{"compound": "YCuGa2", "space_group": "R-3m", "method": "r²SCAN", "absorption cross section per particle volume (C_abs/V) for a small sphere immersed in water, 400 to 700 nm [μm²/μm³]": 17, "absorption cross section per particle volume (C_abs/V) for a small sphere immersed in water, 700 to 1350 nm [μm²/μm³]": 8.3}
{"compound": "Zr2V2Rh", "space_group": "I4/mmm", "method": "r²SCAN", "N(E_F) [per eV per atom]": 0.76}
{"compound": "ScHfZn4", "space_group": "Pmmm", "method": "r²SCAN", "N(E_F) [per eV per atom]": 0.63}
{"compound": "YNi4Au8", "space_group": "I4/mmm", "method": "r²SCAN", "average QTAIM charge of Y [e]": 1.96, "average QTAIM charge of Ni [e]": 0.24, "average QTAIM charge of Au [e]": -0.37}
{"compound": "LuZn3P3", "space_group": "P63/mmc", "method": "HSE06", "calculated bandgap energy [eV]": 0.91}
{"compound": "NiPdGe2", "space_group": "P21/m", "method": "r²SCAN", "Ge 4p orbital occupancy per atom": 2.7, "centroid of the occupied Ge 4p PDOS (E_F = 0) [eV]": -3.98}
{"compound": "ScMnPdPt", "space_group": "F-43m", "method": "r²SCAN", "cell volume per atom [Å³ per atom]": 16.4}
{"compound": "HgCoPu2O8", "space_group": "Cmmm", "method": "r2SCAN+U", "shortest Pu–O distance [Å]": 1.86, "shortest Co–O distance [Å]": 1.95, "shortest Hg–O distance [Å]": 2.04}